First-principles data

Task: estimate the harmonic transition-state theory on optB88-vdW//rev-vdW-DF2 result for the reaction Ru(PhEt)(chd)* + O* → Ru(cyclo[CH2CHCHCHCHCH])(PhEt)* + OH* on Ru(0001) (PhEt: ethylbenzene, chd: 1,3-cyclohexadiene) (remark: the same calculation in rev-vdW-DF2 missed its lab check on barriers).
Answer: log10 of the forward rate constant in s⁻¹ (200 °C, per site at unit coverages) -6.4, log10 of the forward rate constant in s⁻¹ (300 °C, per site at unit coverages) -3.0, log10 of the forward rate constant in s⁻¹ (400 °C, per site at unit coverages) -0.5 and log10 of the backward rate constant in s⁻¹ (300 °C, per site at unit coverages) -15.0